{"formula": "pristine Mo(110) after an uptake of 21.5 H atoms nm⁻²", "case": "recoil ejection of Mo from the surface, Mo kicked along the outward surface normal with 10.13 eV, bonded by 10 Mo-Mo and 4 Mo-H bonds, 1.17 Å beneath the topmost atom, 0.84 nm² supercell, T = 0 K, single trajectory", "xc": "r2SCAN molecular dynamics", "Mo restoring force (t = 112.48 fs) [eV/Å]": 2.00, "Mo restoring force (t = 149.63 fs) [eV/Å]": 0.77, "Mo restoring force (t = 202.14 fs) [eV/Å]": 0.26}